Simulation summary

Si(110) slab with H atoms on the remaining surface sites, band of the bend of SiH bonded to three Si (4 modes per cell) at the reacting site before the step Si2H6(g) → SiH3* + SiH3* (at two bonded surface atoms (bare Ge and bare Ge)), cell area 1.3 nm²
functional: r2SCAN+rVV10
remark: not checked against measurements; this method's intensities are noisy on Si and Ge, and weak ones by twofold or more
infrared intensity (per cell, field normal to the surface): 2.2 km/mol